formula & symmetry & case & functional & remark & result \\
\hline
Cu4Au5Ga & P4/mmm & - & DFT (r2SCAN) & - & bare intraband plasma frequency ħω_p 8.03 eV; minimum unscreened plasma energy over polarizations 7.62 eV; plasmonic quality factor −ε1/ε2 at 633 nm 2.2; absorptance averaged over the solar spectrum in the opaque limit 19 %; daylight transmission at 10 nm thickness 43 %; width of the hyperbolic region 0.00 eV \\
Ti2NiPdAu2Al2 & P-4m2 & - & DFT (r2SCAN) & - & average Bader volume per Ti atom 9.8 Å³; average Bader volume per Ni atom 16.4 Å³; average Bader volume per Pd atom 20.3 Å³; average Bader volume per Au atom 24.3 Å³; average Bader volume per Al atom 8.1 Å³ \\
ZrRhCuSn & F-43m & - & DFT (r2SCAN) & - & minimum rhodium–tin bond distance d_min 2.79 Å; minimum zirconium–copper bond distance d_min 2.79 Å; minimum zirconium–rhodium bond distance d_min 2.79 Å \\
Zr2CuAl2 & C2/m & - & DFT (r2SCAN) & - & elastic constant C11 240 GPa; elastic constant C12 73.9 GPa; elastic constant C13 57.5 GPa; elastic constant C22 182 GPa; elastic constant C23 99.2 GPa; elastic constant C33 201 GPa \\
TaGa3 & Imm2 & - & DFT (r2SCAN) & - & reflectance at 450 nm 56 %; reflectance at 550 nm 53 %; reflectance at 633 nm 53 %; reflectance at 650 nm 54 % \\
K2HgF4 & Fdd2 & - & DFT (r2SCAN) & - & energy above the hull (EAH) 27 meV per atom; cohesive energy 3.19 eV per atom; ρ_calc 5.31 g cm⁻³; ΔHf (incl. SOC) -2.375 eV per atom \\
Ir2ZnIn2 & C2/c & - & DFT (r2SCAN) & - & L* value 76; CIELAB a* 1; color parameter b* 6; chroma C* 7 \\
FrCeCdTe3 & Cmcm & - & r2SCAN+rVV10 & - & main component Vzz of the EFG tensor at Fr 6.57 ×10²¹ V/m²; quadrupole asymmetry parameter for francium 0.19; main component Vzz of the EFG tensor at Cd -5.74 ×10²¹ V/m²; quadrupole asymmetry parameter for cadmium 0.16 \\
Zr2AuAl2 & P4/mbm & - & DFT (r2SCAN) & - & absorption cross section per unit volume of a small sphere in water from 400 to 700 nm 12 μm²/μm³; absorption cross section per unit volume of a small sphere in water from 700 to 1350 nm 4.3 μm²/μm³ \\
L21 Au2HfIn & - & - & DFT (r2SCAN) & metallic, and in good metals electrons carry most of the heat & electron thermal conductivity ke at 300 K (WF law) 39 W/m·K; bulk-to-shear modulus ratio 5.55; longitudinal acoustic velocity 3.47 km/s; transverse speed of sound 1.32 km/s; average sound velocity 1.50 km/s; characteristic Debye temperature Θ 167 K; minimum lattice contribution to the thermal conductivity 0.48 W/m·K \\
Sr2MnN3 & Cmce & - & r2SCAN shifted to the HSE06 gap & - & theoretical offset of the absorption onset above the band gap 0.04 eV; photon energy at which the direct absorption coefficient reaches 10 μm⁻¹ 1.90 eV; optical absorption coefficient for vertical transitions at a wavelength of 589 nm 16 per μm; ideal solar cell efficiency η (thickness L = 0.5 μm, direct absorption) 28.5 % \\
P2NHF4 & P21/c & - & r2SCAN+rVV10 & - & main component Vzz of the EFG tensor at N -6.79 ×10²¹ V/m²; quadrupole asymmetry parameter for nitrogen 0.27; size of the N NMR quadrupolar coupling CQ 3.35 MHz; highest-frequency N NQR line 2.74 MHz; main component Vzz of the EFG tensor at H 3.41 ×10²¹ V/m²; quadrupole asymmetry parameter for hydrogen 0.12 \\
SrIn2Se4 & Fddd & - & r2SCAN+rVV10 & - & electron density-of-states effective mass 0.24 m_0; CB effective density of states at 300 K 3e+18 cm^-3; gap to the next-higher conduction band 0.43 eV; mh* 1.1 m_0; density-of-states mass md* for holes 2.4 m_0; effective density of states for holes at T = 300 K 9.3e+19 cm^-3 \\
SmPtSn & P-62m & - & DFT (r2SCAN) & - & orbital-resolved DOS at EF for Sm 5d (eV⁻¹ per Sm atom) 0.37; orbital-resolved DOS at EF for Pt 5d (eV⁻¹ per Pt atom) 0.14; orbital-resolved DOS at EF for Sn 5s (eV⁻¹ per Sn atom) 0.028; orbital-resolved DOS at EF for Sn 5p (eV⁻¹ per Sn atom) 0.16 \\
turquoise (CuAl6(PO4)4(OH)8·4H2O) & - & - & DFT (r2SCAN) & - & E(VB) − E(VB−1) in the spin channel of the valence-band maximum 0.15 eV; depth of the opposite-spin valence-band top below the VBM 0.09 eV \\
K4TlI5 & I4/mmm & - & r2SCAN+rVV10 & - & average Bader volume per K atom 22.8 Å³; average Bader volume per Tl atom 34.2 Å³; average Bader volume per I atom 60.4 Å³ \\
CaMnSbO6 & P-31c & - & r2SCAN+U & - & average Bader charge of Ca 1.67 e; average Bader charge of Mn 2.04 e; average Bader charge of Sb 3.05 e; average Bader charge of O -1.13 e \\
YV2Ir2 & I4/mmm & - & DFT (r2SCAN) & - & volume 18 A^3/atom \\
Sc2ZrNiAg2Al3 & Amm2 & - & DFT (r2SCAN) & - & G 49.3 GPa; Young's modulus 129 GPa; ν 0.30; ρ_calc 5.57 g cm⁻³; B 109 GPa; A^U 0.87 \\
Nb3Fe4Ge4 & Immm & - & DFT (r2SCAN) & - & ΔHf -0.2 eV per atom \\
EuZn2Ge2 & P4/nmm & 151Eu Mössbauer spectrum & DFT (r2SCAN) & - & δ(Eu) relative to EuF3 -11.0 mm/s; Eu quadrupole interaction eQV_zz 4.69 mm/s; main component Vzz of the EFG tensor at Eu 3.73 ×10²¹ V/m²; quadrupole asymmetry parameter for europium 0.00 \\
Ca3YSe4 & Cmmm & - & r2SCAN+rVV10 & - & reflectance dip wavelength 740 nm; reflectance at the dip 3 % \\
CrF3·3H2O & R3m & - & r2SCAN+U+rVV10 shifted to the HSE06 gap & - & long-wavelength refractive index 1.49; electronic contribution to the dielectric constant 2.21; n at 589 nm 1.50; birefringence in the long-wavelength limit 0.059; birefringence Δn at 589 nm 0.059; Abbe number 72 \\
Ba4Ag6F19 & I23 & - & DFT (r2SCAN) & - & minimum silver–fluorine bond distance d_min 2.10 Å; minimum barium–fluorine bond distance d_min 2.67 Å \\
CsCrP2O2Se5 & P1 & - & r2SCAN+rVV10 & - & effective mass of electrons 3.40 m_0 \\
ZrRh5Zn2 & I4/mmm & - & DFT (r2SCAN) & - & reflectance at 450 nm 61 %; reflectance at 550 nm 65 %; reflectance at 633 nm 63 %; reflectance at 650 nm 62 % \\
Au2Ge & Pbcn & - & hybrid DFT (HSE06) & - & theoretical electronic band gap 0.0 eV \\
Hf4Zr4In3 & Immm & - & DFT (r2SCAN) & - & average Bader charge of Hf 0.21 e; average Bader charge of Zr 0.62 e; average Bader charge of In -1.10 e \\
Y2ScCu & P4mm & - & DFT (r2SCAN) & - & L* value 77; CIELAB a* -3; color parameter b* 4; chroma C* 5 \\
CoCu2Al7 & P4/mnc & - & DFT (r2SCAN) & - & average Bader charge of Co -5.00 e; average Bader charge of Cu -1.87 e; average Bader charge of Al 1.25 e \\
MnTeSe4 & C2/m & - & r2SCAN+rVV10 & - & manganese site moment 3.42 Bohr magnetons; tellurium site moment 0.03 Bohr magnetons \\
ZrPd5Pt6 & Immm & - & DFT (r2SCAN) & - & absorption cross section per unit volume of a small sphere in water from 400 to 700 nm 13 μm²/μm³; absorption cross section per unit volume of a small sphere in water from 700 to 1350 nm 3.1 μm²/μm³ \\